DD-RSH-CAM predicts that Ti-site Rh in rutile TiO2 (remark: this charge state isn't settled) has a distance from the Rh atom to its nearest neighbour, O (charge 0) of 1.95 Å, a displacement of the Rh atom from the lattice site (charge 0) of 0.00 Å, a distance from the Rh atom to its nearest neighbour, O (charge -1) of 2.02 Å, a displacement of the Rh atom from the lattice site (charge -1) of 0.00 Å, a distance from the Rh atom to its nearest neighbour, O (charge -3) of 1.99 Å and a displacement of the Rh atom from the lattice site (charge -3) of 0.00 Å.